Simulation summary

formula & space group & system & theory & remark & electron work function [eV] \\
\hline
Sr2Ag2Ge & C2/c & (010) surface, 11.9 Å film & HSE & - & 2.95 \\
YGa$_{4}$ & Imma & (100) face, film 4.4 angstroms in thickness & r2SCAN+SOC & - & 3.76 \\
In3Te & P4/mmm & (110) surface, 11.1 Å film & r²SCAN & - & 4.11 \\
LaAu$_{4}$AgGa$_{2}$ & R$\bar{3}$m & (11$\bar{2}$0) face, film 11.1 angstroms in thickness & GGA-PBEsol & - & 4.20 \\
Ti$_{2}$Ru & Cmcm & (010) face, film 13.2 angstroms in thickness & r²SCAN & - & 4.41 \\
BaSc$_{2}$S$_{3}$ & P$\bar{3}$m1 & (11$\bar{2}$0) face, film 5.7 angstroms in thickness & HSE & - & 2.18 \\
BaSr$_{2}$Au$_{6}$ & - & (10$\bar{1}$0) thin film, ~7 Å slab cut parallel to {11-20} of the hexagonal parent structure, with Cu occupying the outermost Au sites & r²SCAN & - & 3.14 \\
copper(II) orthovanadate (Cu$_{3}$V$_{2}$O$_{8}$) & - & (001) thin film, thickness ≈ 12 Å & optPBE-vdW & - & 6.71 \\
Si$_{2}$Se & - & Se$_{Si}^{0}$ center (next to 2 Se and 2 Si) in a sheet, 24-atom supercell & GGA-PBEsol & doubtful & 4.74 \\
V$_{4}$Pt$_{5}$Au & P4/mmm & (110) face, film 5.7 angstroms in thickness & GGA-PBEsol & - & 4.98 \\
CaZn$_{2}$GaAl & I$\bar{4}$m2 & (100) face, film 4.1 angstroms in thickness & r2SCAN+SOC & - & 3.63 \\
La$_{3}$PSe$_{2}$ & Immm & (001) face, film 12.8 angstroms in thickness & GGA-PBEsol & - & 2.61 \\